Calculated properties

- rock salt PbSe: revPBE K0 43 GPa [measured: bulk modulus = 47.7 GPa (cubic, from single-crystal elastic constants)]
- K2Au2SnS4 (P-1): DFT (r2SCAN) formation energy per atom -0.8 eV atom⁻¹